r2SCAN+rVV10 gives a parallel-plate capacitor of wurtzite-type Al0.67Sc0.33N(0001) with both Pt(111) plates grounded (8 cation planes thick, ordered alloy with zigzag chains of the rarer cation, fcc Pt strained to fit the film, abrupt single-domain model, polarized from bottom to top, with one N moved from the film's outermost layer into the electrode at the top interface, one per 55 Å², neutral cell, planes counted from the interface that the polarization points away from) (remark: not checked against measurements) an out-of-plane polar cation-anion offset in cation plane 7 of 0.48 Å and an out-of-plane polar cation-anion offset in cation plane 8 of 0.67 Å.